r2SCAN meta-GGA gives a Ga atom (bonded to 5 O; 2.85 Å from the defect) at an O vacancy holding two H (charge +2; as one H on metal and a hydroxyl; the missing O was bonded to 3 Ga; nearest metals Ga at 1.8 Å, Ga at 2.3 Å, Ga at 2.7 Å, Ga at 3.0 Å and Ga at 3.0 Å) in a-In-Ga-O (cation ratio In:Ga = 1:2) (remark: such values missed their lab check; a learned potential made the glass) a ⁷¹Ga C_Q of -10.6 MHz and an asymmetry parameter of the nuclear quadrupole interaction of 0.77.
LAK on r2SCAN geometries gives a Ga atom (neighbours O at 1.83, 1.84, 1.86 and 1.87 Å; nearest metal Ga at 2.88 Å; 2.1 Å from the defect) at an O vacancy (charge +2; the missing O was bonded to 4 Ga; nearest metals Ga at 2.0 Å, Ga at 2.1 Å, Ga at 2.3 Å, Ga at 2.4 Å and Ga at 3.6 Å) in a-Ga-Zn-O (cation ratio Ga:Zn = 5:1) (remark: such values missed their lab check; a learned potential made the glass) a ⁷¹Ga C_Q of 15.5 MHz and an asymmetry parameter of the nuclear quadrupole interaction of 0.72.
r2SCAN meta-GGA predicts that a Ga atom (bonded to 4 O; 3.28 Å from the defect) at an O vacancy with one H 3.6 Å away (charge -1; as H on metal; the missing O was bonded to 2 Ga and 1 Zn; the metals nearest to the vacant site are Ga at 1.5 Å, Ga at 1.6 Å, Zn at 2.1 Å, Ga at 3.2 Å and Ga at 3.2 Å) in a-Ga-Zn-O (cation ratio Ga:Zn = 2:1) (remark: such values missed their lab check; a learned potential made the glass; metals trap two of the electrons; includes a lasting rearrangement of the glass) has a ⁷¹Ga C_Q of -9.1 MHz and an asymmetry parameter of the nuclear quadrupole interaction of 0.89.
r2SCAN with semicore states predicts that a Ga atom (bonded to 4 O at 1.82 to 1.90 Å) in a-In-Ga-O (cation ratio In:Ga = 1:5) (defect-free, melt-quenched sample 3) (remark: such values missed their lab check; a learned potential made the glass) has a ⁷¹Ga C_Q of 11.9 MHz.
LAK on r2SCAN geometries gives a Ga atom (bonded to 6 O; 3.42 Å from the defect) at an O vacancy (charge +2; the missing O was bonded to 4 In; nearest metals In at 2.1 Å, In at 2.2 Å, In at 2.2 Å, In at 2.2 Å and Ga at 3.4 Å) in amorphous In-Ga oxide (In:Ga = 1:1) (remark: such values missed their lab check; a learned potential made the glass) a ⁷¹Ga C_Q of 12.3 MHz.
r2SCAN with semicore states gives a Ga atom (bonded to 4 O at 1.81 to 1.92 Å) in In-Ga-Zn oxide (amorphous, 1:4:1 metal atomic ratio) (defect-free, melt-quenched sample 6) (remark: such values missed their lab check; a learned potential made the glass; the sign means little, as η is near 1) a ⁷¹Ga C_Q of -18.9 MHz.
r2SCAN meta-GGA gives a Ga atom (bonded to 4 O; to 5 O without the defect; 2.37 Å from the defect) at an O vacancy (charge +2; the missing O was bonded to 4 Ga; nearest metals Ga at 2.1 Å, Ga at 2.1 Å, Ga at 2.3 Å, Ga at 2.4 Å and Ga at 3.1 Å) in amorphous-phase Ga2O3 (remark: such values missed their lab check; a learned potential made the glass) a ⁷¹Ga C_Q of -11.2 MHz and an asymmetry parameter of the nuclear quadrupole interaction of 0.25.
LAK on r2SCAN geometries predicts that a Ga atom (bonded to 4 O at 1.82 to 1.89 Å) (the higher in coupling of 2 such) in a-Ga-Zn-O (cation ratio Ga:Zn = 1:1) (defect-free, melt-quenched sample 7) (remark: such values missed their lab check; a learned potential made the glass) has a ⁷¹Ga C_Q of -12.8 MHz.
LAK on r2SCAN geometries predicts that a Ga atom (neighbours O at 1.80, 1.85, 1.85 and 1.86 Å; nearest metal In at 2.98 Å; 3.42 Å from the defect) at an O vacancy (charge +2; the missing O was bonded to 2 Ga and 1 Zn; nearest metals Ga at 1.7 Å, Ga at 2.3 Å, Zn at 2.5 Å, Ga at 3.4 Å and Zn at 3.7 Å) in In-Ga-Zn oxide (amorphous, 2:3:1 metal atomic ratio) (remark: such values missed their lab check; a learned potential made the glass; includes a lasting rearrangement of the glass) has a ⁷¹Ga C_Q of -13.1 MHz and an asymmetry parameter of the nuclear quadrupole interaction of 0.43.